formula & symmetry & system & method & remark & result \\
\hline
gaseous Ti(OtBu)2 & - & name: bis(tert-butoxo)titanium & binary-encounter-Bethe (BEB) theory on Hartree-Fock orbitals with an ωB97M-V threshold & not checked against measurements; Hartree-Fock's electronic state may differ from DFT's & total electron impact ionisation cross-section at 8 eV 0.266 Å²; total electron impact ionisation cross-section at 10 eV 0.560 Å²; total electron impact ionisation cross-section at 12 eV 1.02 Å²; total electron impact ionisation cross-section at 15 eV 2.98 Å²; total electron impact ionisation cross-section at 20 eV 8.76 Å²; total electron impact ionisation cross-section at 30 eV 17.6 Å² \\
subsurface H interstitial at the Si-terminated C54 TiSi$_2$(111) surface & - & axes a < b < c, 1.5 H atoms/nm², most stable site up to 2.15 Å deep & rev-vdW-DF2 & the clean surface is partly reconstructed & H z-coordinate relative to the top atoms of the clean slab (positive towards vacuum) -1.46 Å; nearest-neighbor H–Si distance 1.77 Å; nearest-neighbor H–Ti distance 1.83 Å; q$_{Bader}$(H) -0.63 e \\
amorphous In-Ga-Zn-O (In:Ga:Zn = 1:3:6) & - & Zn atom (bonded to 4 O; 2.18 Å from the defect) at an O vacancy holding one H (charge +1; as H on metal; the missing O was bonded to 2 In, 1 Ga and 1 Zn; nearest metals In at 1.8 Å, Zn at 2.2 Å, Ga at 2.2 Å, In at 2.5 Å and Zn at 3.4 Å) & r²SCAN & not checked against measurements; a learned potential made the glass; includes a lasting rearrangement of the glass; without the cell's charged background, about 0.2 eV higher per unit of positive charge; with the core hole its sign may differ & initial-state contribution to the Zn 1s binding energy shift from the average over Zn atoms in the defect-free film -0.23 eV; initial-state ΔBE(Zn 1s) vs. the same atom without the defect 0.08 eV \\
4H-carborundum & P6$_3$mc & F dopant on a C site adjacent to a P dopant on a Si site, 4H polytype, charge +1, spin 1/2, on the hexagonal site of Si and the quasi-cubic site of C, about C1 symmetry, nucleus: P with 3 C at 1.84 to 1.87 Å, part of the defect, 3.23 Å from the atom with the most spin & r2SCAN on HSE06 geometries & - & spin density integrated over the atom's Voronoi cell 0.085 electrons \\
monoclinic hafnium(IV) oxide & - & Al dopant on a Hf site adjacent to H at an interstitial site, charge +1, spin 1/2, about C1 symmetry, nucleus: O with 3 Hf at 2.05 to 2.15 Å, 2.61 Å from the atom with the most spin & r2SCAN on HSE06 geometries & a lower, rearranged state exists & spin density integrated over the atom's Voronoi cell 0.104 electrons \\
interstitial C in a stack of a-Al$_2$O$_3$ between Mo(110) electrodes, O-enriched by 6.2 per nm² & - & in the outermost atomic layer of the electrode at interface 1, areal density 8.9×10¹³ cm⁻² & r²SCAN & one site in one model & nearest-neighbor distance of the C atom, to Mo 1.97 Å; Bader charge of the C atom -1.47 e \\
bare Mo(110) slab & - & C atom (in C8H24N4Ta; bonded to 3 H and N; one of 8 alike) of the adsorbed product of the step Ta(NMe2)5 → Ta(NMe2)4* + NMe2*, surface coverage 0.89 nm⁻² & r2SCAN ΔSCF on r2SCAN+rVV10 geometries & not checked against measurements; the product may have lower forms & initial-state part of the C 1s shift (relative to C bonded to 3 H and N in gaseous Ta(NMe2)5, after adding the adsorbate-free surface's work function) 2.21 eV \\
entrance-channel complex of the gas-phase C$_6$H$_5$NH$_2$ + c-(OSiH$_2$OSiH$_2$) → C$_6$H$_5$NHSiH$_2$OSiH$_2$OH reaction & - & singlet; second reactant: a molecular model of a siloxane ring of two Si; surface modeled: silica & ωB97X-D3(BJ) & - & Si–N distance (bond formed in the reaction) 2.21 Å; Si-N MBO (bond formed on reaction) 0.40 \\
indium zinc oxide (amorphous, 1 In per 3 Zn) & - & O atom (bonded to 1 In and 3 Zn; 2.70 Å from the defect) at interstitial H (charge +1; as a hydroxyl; nearest metals Zn at 2.3 Å, In at 2.5 Å, Zn at 2.7 Å, Zn at 2.7 Å and Zn at 2.8 Å) & LAK on r2SCAN geometries & such values missed their lab check; a learned potential made the glass; includes a lasting rearrangement of the glass & ¹⁷O NMR quadrupolar coupling parameter C_Q -0.89 MHz \\
fcc Rh(111) leads across roughly 10 Å of liquid-quenched W$_2$C & - & mean of 3 small samples, listed from the bottom up, close-packed rows parallel, the two leads aligned & r²SCAN & this method missed its lab check; a learned potential made the glass; it has moments that may be an artifact & unrelaxed work of separation at the weakest rigid cut 3.70 J/m2; work of separation after relaxation at the weakest rigid cleavage plane 3.43 J/m2 \\
AlMe3 adsorbed on α-quartz SiO2(10-10) with 7.6 vicinal silanols per nm² & - & molecular adsorbate, areal density 0.76 nm⁻² & ωB97M-V//r2SCAN+rVV10 & the same calculation in r2SCAN+rVV10 missed its lab check & ΔE$_{ads}$ relative to ½ Al2(CH3)6(g) -0.63 eV \\
added zinc atom in amorphous silicon oxycarbide with 9% C and no H & - & Fermi level at the middle of the band gap & r2SCAN+rVV10 on r2SCAN geometries & not checked against measurements; the glass is a bond-switching model; no lower charge was tried & q of the most stable charge state 0.00 e \\